{"compound": "first transition state (TS1) in the aqueous reaction of F⁻ with In(OH)F(H₂O)-NHIn(OH)₂(H₂O) (InN model cluster, In-N scission)", "system": "3 further explicit waters, etchant at 1 mol/L, a path on which the metal first binds the new group; at this point: In-F forms and In-O breaks", "method": "ωB97M-V/SMD//B3LYP-D4", "bond order (Wiberg) of the In–N linkage to the departing fragment": 0.47, "partial charge on the central In from IAO population analysis [e]": 1.54, "IAO partial charge of the leaving nitrogen atom [e]": -1.00, "Wiberg bond index of the forming In–F bond": 0.18}
{"compound": "the transition state in the aqueous cleavage of the In-N bond of InF2(H2O)-NHIn(OH)2(H2O) (a cluster model of InN) by OH⁻", "system": "3 further explicit waters, etchant at 1 mol/L, hydrolysis; at this point: In-N breaks", "method": "ωB97M-V/SMD//B3LYP-D4", "bond order (Wiberg) of the In–N linkage to the departing fragment": 0.08, "partial charge on the central In from IAO population analysis [e]": 1.58, "IAO partial charge of the leaving nitrogen atom [e]": -1.03}
{"compound": "reaction intermediate for cleavage of the In–N bond in In(NH₂)₂(NH₃)-NHIn(NH₂)₂(NH₃) (InN cluster model) by HF in aqueous solution", "system": "3 further explicit waters, etchant at 1 mol/L, a path on which the metal first binds the new group; at this point: with the bond whole and a new group other than water on the metal", "method": "ωB97M-V/SMD//B3LYP-D4", "bond order (Wiberg) of the In–N linkage to the departing fragment": 0.41, "partial charge on the central In from IAO population analysis [e]": 1.47, "IAO partial charge of the leaving nitrogen atom [e]": -1.01}
{"compound": "transition structure of the aqueous acid hydrolysis (H₃O⁺) of In-N in the In(OH)F(H₂O)-NHIn(OH)₂(H₂O) model cluster of InN", "system": "3 further explicit waters, etchant at 1 mol/L, hydrolysis; at this point: In-N breaks and H transfer", "method": "ωB97M-V/SMD//B3LYP-D4", "bond order (Wiberg) of the In–N linkage to the departing fragment": 0.11, "partial charge on the central In from IAO population analysis [e]": 1.66, "IAO partial charge of the leaving nitrogen atom [e]": -1.01}